compound	case	method	result
transition state in the aqueous oxidation of the Ge-Si bond of GeH3-SiH3 (a cluster model of SiGe) by H2O2 with HCl	3 further explicit waters, etchant at 1 mol/L, its parts already together, one-step oxidation; at this point: Ge-O forms, Si-O forms, Ge-Si breaks, O-O breaks and 2 H transfers	B3LYP-D4/C-PCM	Ge–Si_LG distance (LG: leaving group) 2.458 angstrom; absolute value of the imaginary frequency 369 cm^-1; length of the partially formed Ge-O bond 2.746 angstrom; angle between the incoming and leaving groups at the reaction center 43 °
the intermediate in the aqueous cleavage of the Ge-Si bond of Ge(SiH3)2(OH)-SiH3 (a cluster model of SiGe) by F⁻ with NH4⁺	3 further explicit waters, etchant at 1 mol/L, its parts already together, direct path with no adduct; at this point: with the bond broken and a new group on the center	B3LYP-D4/C-PCM	Ge–Si_LG distance (LG: leaving group) 4.139 angstrom; new-bond length d(Ge–F) 1.841 angstrom; bond angle between the newly attached and departing groups 98 °
first saddle point for OH⁻-driven Ge-Si bond cleavage in Ge(SiH3)2(OH)-SiH3, a cluster model for SiGe, with the N(CH3)4⁺ cation, in aqueous solution	3 further explicit waters, etchant at 1 mol/L, its parts already together, associative path; at this point: Ge-O forms and H transfer	B3LYP-D4/C-PCM	Ge–Si_LG distance (LG: leaving group) 2.398 angstrom; absolute value of the imaginary frequency 310 cm^-1; length of the partially formed Ge-O bond 2.752 angstrom; angle between the incoming and leaving groups at the reaction center 76 °
the first transition state in the aqueous oxidation of the Ge-Si bond of GeH(SiH3)(OH)-SiH3 (a cluster model of SiGe) by H2O2 with F⁻	3 further explicit waters, etchant at 1 mol/L, its parts already together, multistep oxidation; at this point: Si-O forms and H transfer	B3LYP-D4/C-PCM	Ge–Si_LG distance (LG: leaving group) 2.400 angstrom; absolute value of the imaginary frequency 334 cm^-1
Ge(SiH3)3-SiH3 cluster (model of SiGe) at the intermediate of its aqueous Ge-Si bond cleavage by water with help from NH3	3 further explicit waters, etchant at 1 mol/L, direct path with no adduct; at this point: with the bond broken and a new group on the center	B3LYP-D4/C-PCM	Ge–Si_LG distance (LG: leaving group) 4.174 angstrom; new-bond length d(Ge–O) 1.853 angstrom; bond angle between the newly attached and departing groups 48 °
first transition state in the aqueous oxidation of the Ge-Si bond of Ge(OH)-Si at a corner of a ten-atom cage cut from silicon and capped with H, as on a (111) face, with Si elsewhere (a cluster model of SiGe) by HO2⁻	3 further explicit waters, etchant at 1 mol/L, multistep oxidation; at this point: Si-O forms	B3LYP-D4/C-PCM	Ge–Si_LG distance (LG: leaving group) 2.404 angstrom; absolute value of the imaginary frequency 31 cm^-1
second reaction intermediate in the oxidation of the Ge–Si bond of a Ge(SiH3)(OH)F-SiH3 cluster (model of SiGe) by H2O2 in water	3 further explicit waters, etchant at 1 mol/L, multistep oxidation; at this point: with the bond broken and nothing in its place	B3LYP-D4/C-PCM	Ge–Si_LG distance (LG: leaving group) 5.368 angstrom
second intermediate in the aqueous cleavage of the Ge-Si bond of Ge(OH)2-Si on an edge of a ten-atom cage cut from silicon and capped with H, as on a (100) face, with Si elsewhere (a cluster model of SiGe) by HF	3 further explicit waters, etchant at 1 mol/L, associative path; at this point: with the bond broken and a new group on the center	B3LYP-D4/C-PCM	Ge–Si_LG distance (LG: leaving group) 4.166 angstrom; new-bond length d(Ge–F) 1.796 angstrom; bond angle between the newly attached and departing groups 96 °
TS2 of Ge–Si bond oxidation by ClO⁻(aq), Ge(OH)3–SiH3 model cluster of SiGe	3 further explicit waters, etchant at 1 mol/L, multistep oxidation; at this point: Ge-O forms, Ge-Si breaks and O-Cl breaks	B3LYP-D4/C-PCM	Ge–Si_LG distance (LG: leaving group) 2.403 angstrom; absolute value of the imaginary frequency 74 cm^-1; length of the partially formed Ge-O bond 2.778 angstrom; angle between the incoming and leaving groups at the reaction center 48 °
first transition state in the aqueous oxidation of the Ge-Si bond of GeH(SiH3)2-SiH3 (a cluster model of SiGe) by H2O2 with NH3	3 further explicit waters, etchant at 1 mol/L, its parts already together, multistep oxidation; at this point: Si-O forms	B3LYP-D4/C-PCM	Ge–Si_LG distance (LG: leaving group) 2.387 angstrom; absolute value of the imaginary frequency 59 cm^-1
third transition state for cleavage of the Ge–Si bond in the SiGe cluster model Ge(SiH3)(OH)F-SiH3 by OH⁻ in aqueous solution	3 further explicit waters, etchant at 1 mol/L, associative path; at this point: H transfer	B3LYP-D4/C-PCM	Ge–Si_LG distance (LG: leaving group) 4.073 angstrom; absolute value of the imaginary frequency 1121 cm^-1
second transition state (TS2) in the mechanism by which HF cleaves the Ge–Si bond of Ge(SiH3)(OH)F-SiH3 (a cluster representing SiGe) in water	3 further explicit waters, etchant at 1 mol/L, associative path; at this point: Ge-Si breaks	B3LYP-D4/C-PCM	Ge–Si_LG distance (LG: leaving group) 3.684 angstrom; absolute value of the imaginary frequency 61 cm^-1
second intermediate in the aqueous oxidation of the Ge-Si bond of GeH(SiH3)(OH)-SiH3 (a cluster model of SiGe) by H2O2 with HCl	3 further explicit waters, etchant at 1 mol/L, its parts already together, multistep oxidation; at this point: with the bond broken and nothing in its place	B3LYP-D4/C-PCM	Ge–Si_LG distance (LG: leaving group) 4.953 angstrom